DFT results

Compound & Symmetry & Theory & Bader partial charge averaged over Zn sites [e] & Bader partial charge averaged over Ni sites [e] & Bader partial charge averaged over Pt sites [e] & Bader partial charge averaged over O sites [e] \\
\hline
ZnNiPtO$_4$ & Imma & r²SCAN+U & 1.33 & 1.33 & 1.59 & -1.06 \\